HSE06 predicts that RuCo2IrRh2Al6 (Fmm2) (remark: doubtful: it includes the strain energy of another functional's geometry) has a total energy with respect to the Pmm2 configuration with 33% unlike-atom pairs of -10.26 meV per atom.